Computed values

With DFT (r2SCAN), we obtain for PtCdSn (F-43m) a solar absorptance α_s (flat surface) of 26 %, a localised surface plasmon Q factor (−ε_1/ε_2) for 633 nm light of 2.39, an optical reflectance for 633 nm light of 81 % and a visible light transmittance of a film 10 nm thick of 58 %.
With DFT (r2SCAN), we obtain for Pt₂K (Fd3̄m, cubic) a solar absorptance α_s (flat surface) of 37 %, a localised surface plasmon Q factor (−ε_1/ε_2) for 633 nm light of 0.23, an optical reflectance for 633 nm light of 65 %, a visible light transmittance of a film 10 nm thick of 19 %, a reflectance difference between polarizations at 633 nm of 0 points and a ratio of the two largest principal plasma energies (smaller/larger) of 1.
Calculations on SrIn2 (P63/mmc) with DFT (r2SCAN) yield a solar absorptance α_s (flat surface) of 40 %, a localised surface plasmon Q factor (−ε_1/ε_2) for 555 nm light of 0.51, an optical reflectance for 555 nm light of 69 %, a visible light transmittance of a film 10 nm thick of 14 %, a reflectance difference between polarizations at 555 nm of 12 points and a ratio of the two largest principal plasma energies (smaller/larger) of 1.
With DFT (r2SCAN), we obtain for AgO (P6₂22, hexagonal) a solar absorptance α_s (flat surface) of 50 % and a visible light transmittance of a film 200 nm thick of 0.0 %.
Calculations on cuprostibite (Cu₂Sb) with DFT (r2SCAN) yield a solar absorptance α_s (flat surface) of 37 %, a localised surface plasmon Q factor (−ε_1/ε_2) for 633 nm light of 0.00 and an optical reflectance for 633 nm light of 41 %.
With DFT (r2SCAN), we obtain for CdPt₂Ca₂ (Immm, orthorhombic) a solar absorptance α_s (flat surface) of 45 %, a localised surface plasmon Q factor (−ε_1/ε_2) for 532 nm light of 0.20, an optical reflectance for 532 nm light of 47 %, a visible light transmittance of a film 10 nm thick of 35 % and a reflectance difference between polarizations at 532 nm of 31 points.
With DFT (r2SCAN), we obtain for SbP (Fm3̄m, cubic) a solar absorptance α_s (flat surface) of 13 %, a localised surface plasmon Q factor (−ε_1/ε_2) for 633 nm light of 1.53, an optical reflectance for 633 nm light of 86 %, a visible light transmittance of a film 10 nm thick of 10 %, a reflectance difference between polarizations at 633 nm of 0 points and an imaginary part of the interband dielectric function averaged over 800–2500 nm of 168.6.
With DFT (r2SCAN), we obtain for L12 Tl₃Y a solar absorptance α_s (flat surface) of 24 %, a localised surface plasmon Q factor (−ε_1/ε_2) for 633 nm light of 1.03, an optical reflectance for 633 nm light of 75 % and a visible light transmittance of a film 10 nm thick of 24 %.
Calculations on Heusler SnTiPd₂ (Fm3̄m, cubic) with DFT (r2SCAN) yield a solar absorptance α_s (flat surface) of 51 %, a localised surface plasmon Q factor (−ε_1/ε_2) for 633 nm light of 0.00, an optical reflectance for 633 nm light of 44 %, a visible light transmittance of a film 10 nm thick of 23 %, a reflectance difference between polarizations at 633 nm of 0 points and a ratio of the two largest principal plasma energies (smaller/larger) of 1.
With r2SCAN+rVV10, we obtain for PbNbS2 (P63/mmc) a solar absorptance α_s (flat surface) of 52 %, a localised surface plasmon Q factor (−ε_1/ε_2) for 633 nm light of 0.00 and an optical reflectance for 633 nm light of 38 %.
Calculations on AlCuLi (P3m1, trigonal) with DFT (r2SCAN) yield a solar absorptance α_s (flat surface) of 32 %, a localised surface plasmon Q factor (−ε_1/ε_2) for 250 nm light of 0.87, an optical reflectance for 250 nm light of 57 % and a visible light transmittance of a film 10 nm thick of 30 %.
With r2SCAN+rVV10, we obtain for Cu₃Sc₂KP₄ (P3m1, trigonal) a solar absorptance α_s (flat surface) of 56 %, a localised surface plasmon Q factor (−ε_1/ε_2) for 1550 nm light of 0.39, an optical reflectance for 1550 nm light of 67 % and a reflectance difference between polarizations at 1550 nm of 25 points.
With DFT (r2SCAN), we obtain for KBaRu4As4 (Cmmm) a solar absorptance α_s (flat surface) of 57 %, a localised surface plasmon Q factor (−ε_1/ε_2) for 633 nm light of 0.00, an optical reflectance for 633 nm light of 45 %, a visible light transmittance of a film 10 nm thick of 30 %, a reflectance difference between polarizations at 633 nm of 5 points and an imaginary part of the interband dielectric function averaged over 800–2500 nm of 13.8.
With r2SCAN+rVV10, we obtain for ThSi2-type BaGe₂ (I4₁/amd, tetragonal) a solar absorptance α_s (flat surface) of 50 %, a localised surface plasmon Q factor (−ε_1/ε_2) for 1064 nm light of 0.00, an optical reflectance for 1064 nm light of 61 %, a visible light transmittance of a film 10 nm thick of 45 % and a reflectance difference between polarizations at 1064 nm of 10 points.
With DFT (r2SCAN), we obtain for PtSbTe (P2₁3, cubic) a solar absorptance α_s (flat surface) of 47 %, a localised surface plasmon Q factor (−ε_1/ε_2) for 300 nm light of 0.23, an optical reflectance for 300 nm light of 53 % and a visible light transmittance of a film 10 nm thick of 19 %.
With DFT (r2SCAN), we obtain for Al₃CdSr₂ (R3̄m, rhombohedral) a solar absorptance α_s (flat surface) of 33 %, a localised surface plasmon Q factor (−ε_1/ε_2) for 555 nm light of 0.38, an optical reflectance for 555 nm light of 56 %, a visible light transmittance of a film 10 nm thick of 31 %, a reflectance difference between polarizations at 555 nm of 2 points and a ratio of the two largest principal plasma energies (smaller/larger) of 1.
With DFT (r2SCAN), we obtain for IrInSn (F-43m) a solar absorptance α_s (flat surface) of 35 %, a localised surface plasmon Q factor (−ε_1/ε_2) for 633 nm light of 0.14, an optical reflectance for 633 nm light of 41 %, a visible light transmittance of a film 10 nm thick of 40 %, a reflectance difference between polarizations at 633 nm of 0 points and a ratio of the two largest principal plasma energies (smaller/larger) of 1.
Calculations on AlMoB MAB phase with DFT (r2SCAN) yield a solar absorptance α_s (flat surface) of 53 %, a localised surface plasmon Q factor (−ε_1/ε_2) for 532 nm light of 0.00, an optical reflectance for 532 nm light of 46 % and a visible light transmittance of a film 10 nm thick of 24 %.
Calculations on Mo₃Si₄ (I4/mmm, tetragonal) (wavelength: 1550, thickness: 10) with DFT (PBEsol) yield a solar absorptance α_s (flat surface) of 48 %, a visible light transmittance of a film 10 nm thick of 20 %, a spectral width of the hyperbolic region of 0.00 eV and a reflectance difference between polarizations at 1550 nm of 4 points.
Calculations on InHf₂B₂ (P6̄m2, hexagonal) with DFT (r2SCAN) yield a solar absorptance α_s (flat surface) of 49 %, a localised surface plasmon Q factor (−ε_1/ε_2) for 633 nm light of 0.00, an optical reflectance for 633 nm light of 46 %, a reflectance difference between polarizations at 633 nm of 1 points and a ratio of the two largest principal plasma energies (smaller/larger) of 1.
With DFT (r2SCAN), we obtain for Sn₂LaLi (Cmcm, orthorhombic) a solar absorptance α_s (flat surface) of 46 %, a localised surface plasmon Q factor (−ε_1/ε_2) for 555 nm light of 0.00, an optical reflectance for 555 nm light of 47 %, a visible light transmittance of a film 10 nm thick of 27 %, a reflectance difference between polarizations at 555 nm of 7 points and a ratio of the two largest principal plasma energies (smaller/larger) of 0.96.
With DFT (r2SCAN), we obtain for Re₂YSiC (Cmcm, orthorhombic) a solar absorptance α_s (flat surface) of 43 %, a localised surface plasmon Q factor (−ε_1/ε_2) for 450 nm light of 0.00, an optical reflectance for 450 nm light of 43 % and a reflectance difference between polarizations at 450 nm of 6 points.
With DFT (r2SCAN), we obtain for GaCaSi (P6̄m2, hexagonal) a solar absorptance α_s (flat surface) of 54 %, a localised surface plasmon Q factor (−ε_1/ε_2) for 555 nm light of 0.00, an optical reflectance for 555 nm light of 27 %, a visible light transmittance of a film 10 nm thick of 43 % and a reflectance difference between polarizations at 555 nm of 5 points.
With DFT (r2SCAN), we obtain for Ta₂CSe₂ (P3̄m1, trigonal) a solar absorptance α_s (flat surface) of 52 %, a localised surface plasmon Q factor (−ε_1/ε_2) for 633 nm light of 0.00, an optical reflectance for 633 nm light of 44 % and a visible light transmittance of a film 10 nm thick of 49 %.